Zn6Se3Te2S in P1 by PBE+D3(BJ) (remark: doubtful: it includes the strain energy of another functional's geometry) -> formation energy -0.44 eV per atom
InAl2P3 in Imm2, neutral P vacancy (next to 3 Al and 1 In), 30-atom cell by revPBE -> net spin moment of the cell 0.999 μB, largest spin moment on one atom 0.062 μB